Simulation summary

| compound | symmetry | theory | result |
|---|---|---|---|
| SrBOF3 | P2_1/c | r2SCAN with spin–orbit coupling | valence-band spin-splitting energy 0.00 meV; α (VB spin splitting) 0.00 eV Å; SOC-induced conduction-band spin splitting 0.00 meV; CB spin-splitting coefficient α 0.00 eV Å |
| Bi4Ti3O12 | Pc | r2SCAN with spin–orbit coupling | valence-band spin-splitting energy 10 meV; SOC-induced conduction-band spin splitting 62 meV; CB spin-splitting coefficient α 0.54 eV Å |
| Nb2NiRuSn2 | I-42d | r2SCAN with spin–orbit coupling | valence-band spin-splitting energy 0.00 meV; α (VB spin splitting) 0.09 eV Å; SOC-induced conduction-band spin splitting 0.00 meV |
| BiZrO4 | P-1 | r2SCAN with spin–orbit coupling | valence-band spin-splitting energy 0.00 meV; α (VB spin splitting) 0.00 eV Å; SOC-induced conduction-band spin splitting 0.00 meV; CB spin-splitting coefficient α 0.00 eV Å |
| BiIn2AlSe6 | C2/c | r2SCAN with spin–orbit coupling | valence-band spin-splitting energy 0.00 meV; α (VB spin splitting) 0.00 eV Å; SOC-induced conduction-band spin splitting 0.00 meV; CB spin-splitting coefficient α 0.00 eV Å |
| Rb2Na4Be2O5 | P4_2/mnm | r2SCAN with spin–orbit coupling | valence-band spin-splitting energy 0.00 meV; α (VB spin splitting) 0.00 eV Å; SOC-induced conduction-band spin splitting 0.00 meV; CB spin-splitting coefficient α 0.00 eV Å |
| CdTaSbO6 | P-31c | r2SCAN with spin–orbit coupling | valence-band spin-splitting energy 0.00 meV; α (VB spin splitting) 0.00 eV Å; SOC-induced conduction-band spin splitting 0.00 meV; CB spin-splitting coefficient α 0.00 eV Å |
| BeCN2 | I-4m2 | r2SCAN with spin–orbit coupling | valence-band spin-splitting energy 0.00 meV; SOC-induced conduction-band spin splitting 0.00 meV |
| BiCuMgS3 | P2_1/m | r2SCAN with spin–orbit coupling | valence-band spin-splitting energy 0.00 meV; α (VB spin splitting) 0.00 eV Å; SOC-induced conduction-band spin splitting 0.00 meV; CB spin-splitting coefficient α 0.00 eV Å |
| dirubidium selenate | Pnma | r2SCAN with spin–orbit coupling | valence-band spin-splitting energy 0.00 meV; α (VB spin splitting) 0.00 eV Å; SOC-induced conduction-band spin splitting 0.00 meV; CB spin-splitting coefficient α 0.00 eV Å |
| Fr4Ca3Br10 | I4/mmm | r2SCAN with spin–orbit coupling | valence-band spin-splitting energy 0.00 meV; α (VB spin splitting) 0.00 eV Å; SOC-induced conduction-band spin splitting 0.00 meV; CB spin-splitting coefficient α 0.00 eV Å |
| dilithium peroxide | Immm | r2SCAN with spin–orbit coupling | valence-band spin-splitting energy 0.00 meV; α (VB spin splitting) 0.00 eV Å; SOC-induced conduction-band spin splitting 0.00 meV; CB spin-splitting coefficient α 0.00 eV Å |
| K2Tl2P2S6 | C2/m | r2SCAN with spin–orbit coupling | valence-band spin-splitting energy 0.00 meV; α (VB spin splitting) 0.00 eV Å; SOC-induced conduction-band spin splitting 0.00 meV; CB spin-splitting coefficient α 0.00 eV Å |
| C15H10Cl3NO2 | P-1 | r2SCAN with spin–orbit coupling | valence-band spin-splitting energy 0.00 meV; α (VB spin splitting) 0.00 eV Å; SOC-induced conduction-band spin splitting 0.00 meV; CB spin-splitting coefficient α 0.00 eV Å |
| CdAsO2F | P2_1/m | r2SCAN with spin–orbit coupling | valence-band spin-splitting energy 0.00 meV; α (VB spin splitting) 0.00 eV Å; SOC-induced conduction-band spin splitting 0.00 meV; CB spin-splitting coefficient α 0.00 eV Å |
| La6O8Se | R-3 | r2SCAN with spin–orbit coupling | valence-band spin-splitting energy 0.00 meV; α (VB spin splitting) 0.00 eV Å; SOC-induced conduction-band spin splitting 0.00 meV; CB spin-splitting coefficient α 0.00 eV Å |